First-principles data

With PET-MAD-S 1.6 (machine-learned potential), we obtain for Sn5CdSe6 in C2/m a lowest q = 0 optical phonon frequency ν_opt (minus sign if imaginary) of -42.98 1/cm.